Calculated properties

formula & symmetry & system & functional & result \\
\hline
AlCrB$_4$ & No. 71 & - & r²SCAN & ΔH$_f$ -0.20 eV per atom \\
Rh$_2$CoTe$_6$ & No. 12 & - & r²SCAN+rVV10 & electron occupation of the 3d subshell per cobalt atom 8.0; Co 3d-band center vs. E$_F$ (occupied states) -1.57 eV; electron occupation of the 4d subshell per rhodium atom 8.4; Rh 4d-band center vs. E$_F$ (occupied states) -2.66 eV; electron occupation of the 5s subshell per tellurium atom 1.8; Te 5s-band center vs. E$_F$ (occupied states) -11.52 eV \\
AuPdY$_2$ & No. 123 & - & r²SCAN & density of states at the Fermi level with spin-orbit coupling 0.63 per eV per atom \\
Rb2AcPuO6 & Fm-3m & - & r²SCAN & atomic volume 17.9 Å³ per atom \\
Ga$_2$Zn$_3$Au$_8$ & No. 65 & - & r²SCAN & unscreened Drude ħω_p 6.98 eV; minimum unscreened plasma energy over polarizations 6.75 eV; plasmonic quality factor −ε$_1$/ε$_2$ at 633 nm 2.9; solar absorptance of an opaque sample 16 %; visible light transmittance of a 10 nm film 35 %; hyperbolic bandwidth 0.00 eV \\
K2SeI2Br4 & I4/m & - & r²SCAN+rVV10 & electric field gradient (EFG) V$_{zz}$ at potassium nuclei -0.43 ×10²¹ V/m²; quadrupole asymmetry parameter for potassium 0.00; modulus of the potassium nuclear quadrupole coupling e²Qq/h 0.630 MHz; highest K NQR frequency 0.315 MHz; electric field gradient (EFG) V$_{zz}$ at selenium nuclei -10.2 ×10²¹ V/m²; quadrupole asymmetry parameter for selenium 0.00 \\
Ca2IrPt3Sn4 & P-4m2 & 193Ir Mössbauer spectrum & r²SCAN & isomer shift (IS) at the Ir site relative to Ir metal -0.93 mm/s \\
LiSbTe$_3$O$_{12}$ & No. 3 & - & HSE06 & calculated direct gap E$_g$^dir 3.47 eV; calculated band gap in the presence of spin-orbit coupling 3.48 eV; calculated SOC-corrected minimum direct gap 3.48 eV \\